According to r2SCAN, ScTiRh4Al2 (space group P4/mmm, no. 123) has an E_form of -1.12 eV/atom. According to r2SCAN, LaMoO4F (space group P21/c) has an E_form of -3.06 eV/atom. At the r2SCAN+rVV10 level, Rb3GaSb2 (space group Ibam) shows an E_form of -0.52 eV/atom. According to r2SCAN, Sc3Ni4Si4 (space group Immm) has an E_form of -0.80 eV/atom. At the r2SCAN+rVV10 level, KRuCl4 (space group P-1, no. 2) shows an E_form of -1.33 eV/atom. According to r2SCAN, NpPt5Si (space group P4/mmm, no. 123) has an E_form of -0.85 eV/atom. According to r2SCAN, ScZrZn (space group I4mm, no. 107) has an E_form of -0.22 eV/atom. According to r2SCAN, Bi3AuO7 (space group C2221) has an E_form of -0.84 eV/atom. At the r2SCAN level, Sc6Ni5Zn (space group Cmmm, no. 65) shows an E_form of -0.45 eV/atom. According to r2SCAN, Ho3Ir3Ga8 (space group Immm, no. 71) has an E_form of -0.75 eV/atom. According to r2SCAN, LiSrTa2O6F (space group Imma, no. 74) has an E_form of -3.24 eV/atom. At the r2SCAN level, Ba3Hg10In (space group Immm, no. 71) shows an E_form of -0.46 eV/atom. At the r2SCAN level, YbCdPb (space group P-62m, no. 189) shows an E_form of -0.47 eV/atom. According to r2SCAN, Au2Sb3 (space group R-3m, no. 166) has an E_form of -0.01 eV/atom. At the r2SCAN level, Na2Ba4Mo2O11 (space group Amm2) shows an E_form of -2.67 eV/atom. According to r2SCAN, Li3LaCe2S6 (space group C2/m) has an E_form of -2.06 eV/atom. At the r2SCAN level, RbAg(SO4)2 (space group P-1, no. 2) shows an E_form of -1.32 eV/atom. According to r2SCAN, K3Cu3Th2S7 (space group Cmcm, no. 63) has an E_form of -1.53 eV/atom. According to r2SCAN, Sc2HfAl3 (space group Imma, no. 74) has an E_form of -0.43 eV/atom. According to r2SCAN, ScZrW4 (space group F-43m, no. 216) has an E_form of -0.03 eV/atom. According to r2SCAN, KEuVO4 (space group Cmcm, no. 63) has an E_form of -2.83 eV/atom. At the r2SCAN+U level, ZnMn2GaO6 (space group P1, no. 1) shows an E_form of -1.92 eV/atom. According to r2SCAN, AuAsOS (space group P21, no. 4) has an E_form of -0.55 eV/atom. According to r2SCAN+rVV10, C38H20N4O2 (space group P-1, no. 2) has an E_form of 0.04 eV/atom. According to r2SCAN, sulvanite-type copper tantalum selenide has an E_form of -0.60 eV/atom. According to r2SCAN, YbCo2Si2 (space group I4/mmm, no. 139) has an E_form of -0.68 eV/atom. At the r2SCAN level, Rh5CuZn4 (space group P4/mmm) shows an E_form of -0.31 eV/atom. At the r2SCAN level, TlCd2PaO6 (space group R3, no. 146) shows an E_form of -2.01 eV/atom. According to r2SCAN, PdSi2 (space group Fm-3m) has an E_form of -0.14 eV/atom. At the r2SCAN+rVV10 level, Ac3As2Se (space group Immm) shows an E_form of -1.97 eV/atom. At the r2SCAN level, HfMnSi (space group Pnma, no. 62) shows an E_form of -0.72 eV/atom. At the r2SCAN level, lithium tetrafluoroaluminate (space group C2/c, no. 15) shows an E_form of -3.64 eV/atom.